Calculated properties

r²SCAN+rVV10 predicts that KAuO2 (potassium gold oxide) (#47) has a total magnetic moment per atom of 0.00 μ_B/atom.